{"formula": "gas-phase dissociative electron attachment e⁻ + AlH(OSiMe3) → AlH + OSiMe3⁻", "xc": "B2GP-PLYP-D3(BJ)//ωB97X-D3(BJ)", "remark": "not checked against measurements", "reaction threshold energy from thermochemistry at 0 K [eV]": 1.45}
{"formula": "amorphous phase of In-Ga-Zn-O with 3:1:1 cation stoichiometry", "case": "H atom (neighbours Zn at 1.63 Å (which has 3 O), Zn at 1.75 Å (3 O); nearest O at 2.43 and 2.50 Å) at interstitial H (charge -1; as H on metal; nearest metals Zn at 1.6 Å, Zn at 1.7 Å, In at 2.6 Å, In at 2.7 Å and In at 3.5 Å)", "xc": "r2SCAN meta-GGA", "remark": "such values missed their lab check, which had only other elements; a learned potential made the glass; usually not the lowest form at this charge; includes a lasting rearrangement of the glass", "C_Q (e²qQ/h) of ²H [MHz]": 0.048, "asymmetry ηQ of the quadrupole coupling tensor": 0.81}
{"formula": "gas-phase reaction [InFCl2]2 → 2 InFCl2", "xc": "a collision-limit estimate on ωB97M(2)//PBE0-D3(BJ)", "remark": "not checked against measurements", "log₁₀ of the upper-bound high-pressure-limit rate coefficient in s⁻¹ at 200 °C": -2.2, "log₁₀ of the upper-bound high-pressure-limit rate coefficient in s⁻¹ at 300 °C": 1.6, "log₁₀ of the upper-bound high-pressure-limit rate coefficient in s⁻¹ at 400 °C": 4.3}
{"formula": "single Ru adatom on Co(0001) with Cr in a quarter of its top layer", "xc": "r2SCAN+rVV10", "remark": "not checked against measurements; functionals disagree on its spin; the added element's arrangement is assumed", "lowest-barrier direction's hop activation energy [eV]": 0.643}